formula & space group & system & method & remark & result \\
\hline
AgCu$_2$SbSe$_4$ & I-42m & neutral Ag-on-Se antisite defect (AgSe), 32-atom supercell & GGA-PBEsol & - & density of states N(E) averaged over approximately E$_F$ ± 0.4 eV 0.313 states/eV per atom \\
Sc$_2$OS$_2$ & P4/nmm & - & r2SCAN+D3(BJ) & - & density of states N(E) averaged over approximately E$_F$ ± 0.4 eV 0.172 states/eV per atom \\
Ti-Ta-Pt-Al compound TiTaPtAl$_3$ & Amm2 & Au incorporated on the Pt sublattice (AuPt), 1/6 substitution & BEEF-vdW & - & density of states N(E) averaged over approximately E$_F$ ± 0.4 eV 0.467 states/eV per atom \\
Mo$_3$Si$_5$C$_8$ & R3m & P incorporated on the Si sublattice (PSi) (site 4 of 5), with 20% phosphorus & TPSS & - & density of states N(E) averaged over approximately E$_F$ ± 0.4 eV 0.434 states/eV per atom \\
Y-Rh compound YRh$_7$ & Fm-3m & neutral Y vacancy defect (VY), 32-atom supercell & MN15-L & - & density of states N(E) averaged over approximately E$_F$ ± 0.4 eV 1.078 states/eV per atom \\
Ti4GeSi & P4/mcc & - & r2SCAN meta-GGA & - & density of states N(E) averaged over approximately E$_F$ ± 0.4 eV 0.571 states/eV per atom \\
CsCl-type LaAg & - & In incorporated on the Ag sublattice (InAg), 1/16 substitution & AM05 & - & density of states N(E) averaged over approximately E$_F$ ± 0.4 eV 1.121 states/eV per atom \\
L10 AuCu & P4/mmm & Ge incorporated on the Au sublattice (GeAu), with 6.25% germanium & GGA-PBEsol & - & density of states N(E) averaged over approximately E$_F$ ± 0.4 eV 0.300 states/eV per atom \\
Mg-Fe-Rh-Al compound MgFeRh$_4$Al$_2$ & P4/mmm & - & r2SCAN meta-GGA & - & density of states N(E) averaged over approximately E$_F$ ± 0.4 eV 0.207 states/eV per atom; spin polarization P close to the Fermi level 5.14 %; maximum local spin moment 3.428 Bohr magnetons \\
Pt2Cu4Al9 & R3 & neutral Al vacancy (site 5 of 5), 30-atom cell & r2SCAN meta-GGA & - & density of states N(E) averaged over approximately E$_F$ ± 0.4 eV 0.189 states/eV per atom \\
A15 Cr$_3$Rh & - & Fe incorporated on the Rh sublattice (FeRh), 1/8 substitution & r2SCAN meta-GGA & doubtful & density of states N(E) averaged over approximately E$_F$ ± 0.4 eV 0.671 states/eV per atom; spin polarization P close to the Fermi level 6.79 %; total spin moment m$_s$ of the cell 1.875 Bohr magnetons; maximum local spin moment 3.066 Bohr magnetons \\
Ta-Mn compound Ta$_2$Mn & I4/mmm & - & r2SCAN+SOC & - & density of states N(E) averaged over approximately E$_F$ ± 0.4 eV 0.392 states/eV per atom \\
MoAl5 & R-3c & Li substituting for Mo, 1 in 8 & AM05 & - & density of states N(E) averaged over approximately E$_F$ ± 0.4 eV 0.301 states/eV per atom \\
La-Ga-Al compound LaGaAl & P6$_3$/mmc & Pb incorporated on the Ga sublattice (PbGa), 1/8 substitution & MS-PBEl & - & density of states N(E) averaged over approximately E$_F$ ± 0.4 eV 0.541 states/eV per atom \\
Ba2SrCa & P4mm & neutral Ba interstitial, 32-atom cell & DFT-LDA & - & density of states N(E) averaged over approximately E$_F$ ± 0.4 eV 1.208 states/eV per atom \\
Zr3NO & R-3 & neutral N vacancy, 30-atom cell & HSEsol & - & density of states N(E) averaged over approximately E$_F$ ± 0.4 eV 0.340 states/eV per atom \\
Y-Zn-Ga compound Y$_3$Zn$_2$Ga & P4/mmm & - & HSE12s & - & density of states N(E) averaged over approximately E$_F$ ± 0.4 eV 0.601 states/eV per atom \\
Mg-La-Pd-Zn compound MgLaPd$_2$Zn & I-4m2 & neutral Zn-on-Pd antisite defect (ZnPd), 25-atom supercell & HSE06 hybrid DFT & - & density of states N(E) averaged over approximately E$_F$ ± 0.4 eV 0.438 states/eV per atom \\
PuFe$_3$B$_2$ (plutonium iron boride) & P6/mmm & - & r2SCAN meta-GGA & doubtful: the cells may be in different spin or electronic states, so their differences needn't come from the stated change & density of states N(E) averaged over approximately E$_F$ ± 0.4 eV 0.980 states/eV per atom; spin polarization P close to the Fermi level 58.48 %; maximum local spin moment 5.093 Bohr magnetons \\
BaLaPd$_2$As$_2$ (barium lanthanum palladium arsenide) & P-3m1 & neutral interstitial O (O$_\text{i}$), 24-atom supercell & vdW-DF-cx & - & density of states N(E) averaged over approximately E$_F$ ± 0.4 eV 0.328 states/eV per atom \\
L12 TaCo$_3$ & - & Fe incorporated on the Ta sublattice (FeTa), 1/8 substitution & r2SCAN meta-GGA & - & density of states N(E) averaged over approximately E$_F$ ± 0.4 eV 0.638 states/eV per atom; spin polarization P close to the Fermi level -80.59 %; total spin moment m$_s$ of the cell 21.13 Bohr magnetons; maximum local spin moment 3.075 Bohr magnetons \\
Cs2IrCl4Br2 & I4/mmm & Al substituting for Ir, 1 in 4 & GGA-PBEsol & - & density of states N(E) averaged over approximately E$_F$ ± 0.4 eV 0.687 states/eV per atom; spin polarization P close to the Fermi level -26.93 %; total spin moment m$_s$ of the cell 3.968 Bohr magnetons; maximum local spin moment 0.666 Bohr magnetons \\
Fe-Co-Ni compound Fe$_3$CoNi$_8$ & Cmmm & - & r2SCAN meta-GGA & - & density of states N(E) averaged over approximately E$_F$ ± 0.4 eV 0.520 states/eV per atom; spin polarization P close to the Fermi level -47.80 %; maximum local spin moment 3.150 Bohr magnetons \\
Pd-In compound Pd$_7$In & Fm-3m & - & GGA-PBEsol & - & density of states N(E) averaged over approximately E$_F$ ± 0.4 eV 1.182 states/eV per atom \\
Ir-Rh compound IrRh & R-3m & neutral Rh vacancy defect (VRh), 32-atom supercell & r2SCAN+D3(BJ)-ATM & - & density of states N(E) averaged over approximately E$_F$ ± 0.4 eV 1.116 states/eV per atom \\
Ti$_3$Fe$_3$AsP$_2$ & P-62m & - & HSE06 hybrid DFT & - & density of states N(E) averaged over approximately E$_F$ ± 0.4 eV 0.338 states/eV per atom \\
ordered YTe$_{0.5}$Se$_{0.5}$ & R3m & P incorporated on the Se sublattice (PSe), 1/7 substitution & DFT-LDA & - & density of states N(E) averaged over approximately E$_F$ ± 0.4 eV 0.303 states/eV per atom \\
AuGeAs$_2$ & I-42d & neutral Au vacancy defect (VAu), 32-atom supercell & r2SCAN meta-GGA & - & density of states N(E) averaged over approximately E$_F$ ± 0.4 eV 0.446 states/eV per atom \\
Mg15InCu4Ga4 & C2 & - & HSE06 hybrid DFT & - & density of states N(E) averaged over approximately E$_F$ ± 0.4 eV 0.325 states/eV per atom \\
LiNi2P2 & I4/mmm & neutral Ni vacancy, 25-atom cell & GGA-PBEsol & - & density of states N(E) averaged over approximately E$_F$ ± 0.4 eV 0.510 states/eV per atom \\
Co3Si & Pm-3m & - & TM & - & density of states N(E) averaged over approximately E$_F$ ± 0.4 eV 1.325 states/eV per atom; spin polarization P close to the Fermi level -64.33 %; maximum local spin moment 1.104 Bohr magnetons \\
YMn6Sn6 & P6/mmm & Fe substituting for Mn, 1 in 18 & r2SCAN meta-GGA & - & density of states N(E) averaged over approximately E$_F$ ± 0.4 eV 0.623 states/eV per atom; spin polarization P close to the Fermi level -40.27 %; total spin moment m$_s$ of the cell 61.22 Bohr magnetons; maximum local spin moment 3.815 Bohr magnetons \\